Computed values

With harmonic transition-state theory on optB88-vdW//rev-vdW-DF2, we obtain for the reaction Al(EtCp)Cl2* → Al(EtCp)Cl* + Cl* on Al-terminated Ni2Al3(10-11) (remark: the same calculation in rev-vdW-DF2 missed its lab check on barriers) a log₁₀ of the forward rate constant kf (s⁻¹) at 200 °C of 9.3, a log₁₀ of the forward rate constant kf (s⁻¹) at 300 °C of 9.7, a log₁₀ of the forward rate constant kf (s⁻¹) at 400 °C of 10.0, a log10(k_rev/s⁻¹) at 300 °C, per site at unit coverages of 9.5 and a log₁₀ of the surface reaction probability per collision from the gas phase at 300 °C of 0.0.
With harmonic transition-state theory on r²SCAN+rVV10//rev-vdW-DF2, we obtain for the loss of one H atom from adsorbed H2O to the Mo(110) surface, leaving OH* and H*, at an iodine precoverage of 6.2 atoms per nm² (1.12 nm² cell) (remark: the same calculation in rev-vdW-DF2 missed its lab check on clean surfaces' barriers) a log₁₀ of the forward rate constant kf (s⁻¹) at 200 °C of 7.4, a log₁₀ of the forward rate constant kf (s⁻¹) at 300 °C of 8.3, a log₁₀ of the forward rate constant kf (s⁻¹) at 400 °C of 8.9 and a log10(k_rev/s⁻¹) at 300 °C, per site at unit coverages of -2.5.
With harmonic transition-state theory on rev-vdW-DF2, we obtain for the reaction NO* → N* + O* on Pt(111) (remark: this method missed its lab check on barriers) a log₁₀ of the forward rate constant kf (s⁻¹) at 200 °C of -9.3, a log₁₀ of the forward rate constant kf (s⁻¹) at 300 °C of -5.5, a log₁₀ of the forward rate constant kf (s⁻¹) at 400 °C of -2.8 and a log10(k_rev/s⁻¹) at 300 °C, per site at unit coverages of -5.7.
Calculations on the reaction Ni(CH2CHCH2)(Cp)* → Ni(CH2CHCH2)* + (Cp)* on Al/Ni-terminated NiAl(110) precovered with 4.3 C2H5 per nm² (0.94 nm² cell) with harmonic transition-state theory on r²SCAN+rVV10//rev-vdW-DF2 (remark: the same calculation in rev-vdW-DF2 missed its lab check on clean surfaces' barriers; the layer rearranges into a higher form than its reference, and a lower one may exist; a lower path, on which other bonds change too, may exist; a lower path may have been missed; only an estimate, as no saddle converged; may be too fast, as any rise to the separated fragments isn't counted) yield a log₁₀ of the forward rate constant kf (s⁻¹) at 200 °C of -10.6, a log₁₀ of the forward rate constant kf (s⁻¹) at 300 °C of -6.6, a log₁₀ of the forward rate constant kf (s⁻¹) at 400 °C of -3.8 and a log10 of the reactive sticking coefficient at 300 °C, neglecting site blocking by the layer of -18.0.
With harmonic transition-state theory on optB88-vdW//rev-vdW-DF2, we obtain for the reaction Ru(chd)(CO)3* → Ru(chd)(CO)2* + CO* on Al/Ru-terminated RuAl(110) (chd: 1,3-cyclohexadiene) (remark: the same calculation in rev-vdW-DF2 missed its lab check on barriers; the barrier may be too low, as DFT didn't follow the whole path) a log₁₀ of the forward rate constant kf (s⁻¹) at 200 °C of 10.7, a log₁₀ of the forward rate constant kf (s⁻¹) at 300 °C of 11.2, a log₁₀ of the forward rate constant kf (s⁻¹) at 400 °C of 11.4, a log10(k_rev/s⁻¹) at 300 °C, per site at unit coverages of 1.7 and a log₁₀ of the surface reaction probability per collision from the gas phase at 300 °C of 0.0.
With harmonic transition-state theory on rev-vdW-DF2, we obtain for the reaction CH3CH2OH* → CH3CH2O* + H* on Ir(111) precovered with 2.9 CH2CHCH2 per nm² (1.03 nm² cell) (remark: this method missed its lab check on clean surfaces' barriers) a log₁₀ of the forward rate constant kf (s⁻¹) at 200 °C of 6.7, a log₁₀ of the forward rate constant kf (s⁻¹) at 300 °C of 7.5 and a log₁₀ of the forward rate constant kf (s⁻¹) at 400 °C of 8.1.
Calculations on the reaction Si2H6* → SiH3SiH2* + H* on Si-terminated tetragonal MoSi2(112) precovered with 1.8 C6H6 per nm² (1.65 nm² cell) with harmonic transition-state theory on r²SCAN+rVV10//rev-vdW-DF2 (remark: the same calculation in rev-vdW-DF2 missed its lab check on clean surfaces' barriers; DFT didn't follow the whole path) yield a log₁₀ of the forward rate constant kf (s⁻¹) at 200 °C of 7.9, a log₁₀ of the forward rate constant kf (s⁻¹) at 300 °C of 8.5, a log₁₀ of the forward rate constant kf (s⁻¹) at 400 °C of 8.9 and a log10 of the reactive sticking coefficient at 300 °C, neglecting site blocking by the layer of -2.7.
With harmonic transition-state theory on rev-vdW-DF2, we obtain for the surface reaction Hf(HCl)(NH2)Cl_ads → Hf(NH2)Cl_ads + HCl_ads at the Hf/N-terminated (100) surface of HfN (remark: this method missed its lab check on barriers; freeing the products takes more than this barrier; a reactant or product has no intact minimum; further bonds break past the saddle) a log₁₀ of the forward rate constant kf (s⁻¹) at 200 °C of 10.9, a log₁₀ of the forward rate constant kf (s⁻¹) at 300 °C of 11.2 and a log₁₀ of the forward rate constant kf (s⁻¹) at 400 °C of 11.4.
With harmonic transition-state theory on rev-vdW-DF2, we obtain for the reaction Al(CH3)2(Cp)* → Al(CH3)2* + (Cp)* on Al/Rh-terminated RhAl(110) (remark: this method missed its lab check on barriers; an adsorbate's ring lies on the surface, and has nearly left its metal; only an estimate, as no saddle converged) a log₁₀ of the forward rate constant kf (s⁻¹) at 200 °C of 10.6, a log₁₀ of the forward rate constant kf (s⁻¹) at 300 °C of 11.2 and a log₁₀ of the forward rate constant kf (s⁻¹) at 400 °C of 11.6.
With harmonic transition-state theory on r²SCAN+rVV10//rev-vdW-DF2, we obtain for the reaction SiH2Cl2* → SiHCl2* + H* on Si-terminated MnP-type RhSi(011) (axes b < a < c) precovered with 8.8 Cl per nm² (1.58 nm² cell) (remark: the same calculation in rev-vdW-DF2 missed its lab check on clean surfaces' barriers) a log₁₀ of the forward rate constant kf (s⁻¹) at 200 °C of 2.0, a log₁₀ of the forward rate constant kf (s⁻¹) at 300 °C of 3.7, a log₁₀ of the forward rate constant kf (s⁻¹) at 400 °C of 4.8 and a log10 of the reactive sticking coefficient at 300 °C, neglecting site blocking by the layer of -9.6.
With harmonic transition-state theory on r²SCAN+rVV10//rev-vdW-DF2, we obtain for the reaction CH3OH* → CH3O* + H* on Ru(10-15) precovered with 1.2 dmbd per nm² (1.69 nm² cell, dmbd: 2,3-dimethylbutadiene) (remark: the same calculation in rev-vdW-DF2 missed its lab check on clean surfaces' barriers) a log₁₀ of the forward rate constant kf (s⁻¹) at 200 °C of 9.4, a log₁₀ of the forward rate constant kf (s⁻¹) at 300 °C of 10.0, a log₁₀ of the forward rate constant kf (s⁻¹) at 400 °C of 10.4 and a log10(k_rev/s⁻¹) at 300 °C, per site at unit coverages of 0.2.
Calculations on the reaction HI* → H* + I* on Si-terminated CoSi2(111) precovered with 7.2 I per nm² (1.12 nm² cell) with harmonic transition-state theory on optB88-vdW//rev-vdW-DF2 (remark: the same calculation in rev-vdW-DF2 missed its lab check on clean surfaces' barriers) yield a log₁₀ of the forward rate constant kf (s⁻¹) at 200 °C of 12.0, a log₁₀ of the forward rate constant kf (s⁻¹) at 300 °C of 12.1, a log₁₀ of the forward rate constant kf (s⁻¹) at 400 °C of 12.2, a log10(k_rev/s⁻¹) at 300 °C, per site at unit coverages of 8.4 and a log10 of the reactive sticking coefficient at 300 °C, neglecting site blocking by the layer of 0.0.
With harmonic transition-state theory on r²SCAN+rVV10//rev-vdW-DF2, we obtain for SiH4* → SiH3* + H* on Ni/Si-terminated NiSi(111) with 8.6 preadsorbed CO per nm² (1.16 nm² cell) (remark: the same calculation in rev-vdW-DF2 missed its lab check on clean surfaces' barriers; the surface itself rearranges; the layer rearranges into a higher form than its reference, and a lower one may exist; the barrier may be too low, as DFT didn't follow the whole path) a log₁₀ of the forward rate constant kf (s⁻¹) at 200 °C of -0.2, a log₁₀ of the forward rate constant kf (s⁻¹) at 300 °C of 1.8, a log₁₀ of the forward rate constant kf (s⁻¹) at 400 °C of 3.2, a log10(k_rev/s⁻¹) at 300 °C, per site at unit coverages of -0.3 and a log10 of the reactive sticking coefficient at 300 °C, neglecting site blocking by the layer of -10.3.
With harmonic transition-state theory on RPBE//rev-vdW-DF2, we obtain for the dissociation of adsorbed Al(C2H5)3 into adsorbed Al(C2H5)2 and C2H5 on Al-terminated Al3Ta(110) with 5.7 preadsorbed Br atoms per nm² (1.4 nm² cell) (remark: an adsorbed state may be short-lived; the barrier may be far too high, as the path may not begin at the reactant's lowest pose; the layer rearranges into a higher form than its reference, and a lower one may exist; only an estimate, as no saddle converged; may be too fast, as any rise to the separated fragments isn't counted; the reactant is unbound in this method, so this means little) a log₁₀ of the forward rate constant kf (s⁻¹) at 200 °C of 11.6, a log₁₀ of the forward rate constant kf (s⁻¹) at 300 °C of 11.9 and a log₁₀ of the forward rate constant kf (s⁻¹) at 400 °C of 12.1.
Calculations on the reaction ZrCpCl3* + H* → ZrCpCl2* + HCl* on Al-terminated D023-ZrAl3(110) with harmonic transition-state theory on r²SCAN+rVV10//rev-vdW-DF2 (remark: the same calculation in rev-vdW-DF2 missed its lab check on barriers; the path's real top is probably higher; only an estimate, as no saddle converged) yield a log10(kf/s⁻¹) at 200 °C, per site at unit coverages of -3.4, a log10(kf/s⁻¹) at 300 °C, per site at unit coverages of -0.4, a log10(kf/s⁻¹) at 400 °C, per site at unit coverages of 1.6 and a log10(k_rev/s⁻¹) at 300 °C, per site at unit coverages of 10.6.
Calculations on the reaction Co(tmeda)Cl2* → Co(CH3N(CH2)CH2CH2N(CH3)CH3)Cl2* + H* on Co/Si-terminated CoSi(100) precovered with 2.6 N(CH3)2 per nm² (1.56 nm² cell, tmeda: tetramethylethylenediamine) with harmonic transition-state theory on r²SCAN+rVV10//rev-vdW-DF2 (remark: the same calculation in rev-vdW-DF2 missed its lab check on clean surfaces' barriers; the energy of spin polarization is rev-vdW-DF2's; an adsorbed state may be short-lived; the barrier may be far too high, as the path may not begin at the reactant's lowest pose; the slab's lower magnetic state isn't used; may be too fast, as any rise to the separated fragments isn't counted) yield a log₁₀ of the forward rate constant kf (s⁻¹) at 200 °C of -1.1, a log₁₀ of the forward rate constant kf (s⁻¹) at 300 °C of 1.4 and a log₁₀ of the forward rate constant kf (s⁻¹) at 400 °C of 3.2.
With harmonic transition-state theory on optB88-vdW//rev-vdW-DF2, we obtain for the reaction HCl* → Cl* + H* on Si-terminated PtSi(011) (axes b < a < c) precovered with 6.3 Cl per nm² (1.58 nm² cell) (remark: the same calculation in rev-vdW-DF2 missed its lab check on clean surfaces' barriers; the surface itself rearranges) a log₁₀ of the forward rate constant kf (s⁻¹) at 200 °C of 4.2, a log₁₀ of the forward rate constant kf (s⁻¹) at 300 °C of 5.4, a log₁₀ of the forward rate constant kf (s⁻¹) at 400 °C of 6.2 and a log10 of the reactive sticking coefficient at 300 °C, neglecting site blocking by the layer of -6.8.
Calculations on the dissociation of adsorbed SiH3N(CH3)2 into adsorbed N(CH3)2 and SiH3 on Si-terminated NbSi2(10-12) with 6.5 preadsorbed Br atoms per nm² (1.53 nm² cell) with harmonic transition-state theory on r²SCAN+rVV10//rev-vdW-DF2 (remark: the same calculation in rev-vdW-DF2 missed its lab check on clean surfaces' barriers; the surface itself rearranges; may be too fast, as any rise to the separated fragments isn't counted) yield a log₁₀ of the forward rate constant kf (s⁻¹) at 200 °C of -11.9, a log₁₀ of the forward rate constant kf (s⁻¹) at 300 °C of -8.2, a log₁₀ of the forward rate constant kf (s⁻¹) at 400 °C of -5.7 and a log10 of the reactive sticking coefficient at 300 °C, neglecting site blocking by the layer of -21.0.
With harmonic transition-state theory on rev-vdW-DF2, we obtain for the dissociation of adsorbed HCOOH into adsorbed COOH and H on Rh(111) at an EtCp precoverage of 1.9 nm⁻² (1.57 nm² cell) (remark: this method missed its lab check on clean surfaces' barriers) a log₁₀ of the forward rate constant kf (s⁻¹) at 200 °C of 8.4, a log₁₀ of the forward rate constant kf (s⁻¹) at 300 °C of 9.1, a log₁₀ of the forward rate constant kf (s⁻¹) at 400 °C of 9.7 and a log10(k_rev/s⁻¹) at 300 °C, per site at unit coverages of 2.7.
Calculations on the reaction of adsorbed AlI2 with adsorbed CuI to form adsorbed AlI3 and an adsorbed copper atom on Al/Cu-terminated θ-CuAl2(101) with harmonic transition-state theory on RPBE//rev-vdW-DF2 (remark: a lower path, on which other bonds change too, may exist; only an estimate, as no saddle converged) yield a log10(kf/s⁻¹) at 200 °C, per site at unit coverages of 8.3, a log10(kf/s⁻¹) at 300 °C, per site at unit coverages of 9.0, a log10(kf/s⁻¹) at 400 °C, per site at unit coverages of 9.5 and a log10(k_rev/s⁻¹) at 300 °C, per site at unit coverages of 9.3.
Calculations on the reaction RuCl4* → RuCl3* + Cl* on Ru/Si-terminated CsCl-type RuSi(110) precovered with 14.4 Si per nm² (0.97 nm² cell) with harmonic transition-state theory on RPBE//rev-vdW-DF2 (remark: no saddle was found on the path; further bonds break past the saddle) yield a log₁₀ of the forward rate constant kf (s⁻¹) at 200 °C of -13.6, a log₁₀ of the forward rate constant kf (s⁻¹) at 300 °C of -8.6, a log₁₀ of the forward rate constant kf (s⁻¹) at 400 °C of -5.0 and a log₁₀ of the surface reaction probability per collision from the gas phase at 300 °C of -5.2.
Calculations on the surface dissociation step SiHN(CH3)2* + * → SiN(CH3)2* + H* on Si/Ti-terminated Ti5Si3(0001) with harmonic transition-state theory on RPBE//rev-vdW-DF2 (remark: the program warned about an electronic state; the barrier may be too low, as DFT didn't follow the whole path) yield a log₁₀ of the forward rate constant kf (s⁻¹) at 200 °C of 5.6, a log₁₀ of the forward rate constant kf (s⁻¹) at 300 °C of 7.0, a log₁₀ of the forward rate constant kf (s⁻¹) at 400 °C of 7.9 and a log10(k_rev/s⁻¹) at 300 °C, per site at unit coverages of 1.6.
Calculations on the dissociation of SiH3N(CH3)2* into SiH2N(CH3)2* and H* on the Si-terminated (112) surface of tetragonal WSi2 precovered with 14.5 Si/nm² (1.24 nm² cell) with harmonic transition-state theory on r²SCAN+rVV10//rev-vdW-DF2 (remark: the same calculation in rev-vdW-DF2 missed its lab check on clean surfaces' barriers; the search may have missed a lower arrangement of the layer; may be too fast, as any rise to the separated fragments isn't counted) yield a log₁₀ of the forward rate constant kf (s⁻¹) at 200 °C of 4.9, a log₁₀ of the forward rate constant kf (s⁻¹) at 300 °C of 6.3, a log₁₀ of the forward rate constant kf (s⁻¹) at 400 °C of 7.2 and a log₁₀ of the surface reaction probability per collision from the gas phase at 300 °C of -1.4.
With harmonic transition-state theory on optB88-vdW//rev-vdW-DF2, we obtain for *Ta(CH3O)5(NH) → *Ta(CH3OH)(CH3O)4N on ε-TaN(10-11) (N-terminated) (remark: the same calculation in rev-vdW-DF2 missed its lab check on barriers) a log₁₀ of the forward rate constant kf (s⁻¹) at 200 °C of 1.6, a log₁₀ of the forward rate constant kf (s⁻¹) at 300 °C of 3.6, a log₁₀ of the forward rate constant kf (s⁻¹) at 400 °C of 5.1 and a log10 of the reverse rate constant in s⁻¹ at 300 °C of 10.0.